Simulation summary

single Ga_Si defect in the first atomic layer of Co/Si-terminated CoSi₂(110) by rev-vdW-DF2 → height of Ga above the clean surface's top atoms 0.14 Å, displacement of Ga from the lattice site 0.19 Å, distance from Ga to the nearest Co 2.41 Å, distance from Ga to the nearest Si 2.72 Å, Bader charge of Ga 0.32 e, largest displacement of a host atom 0.13 Å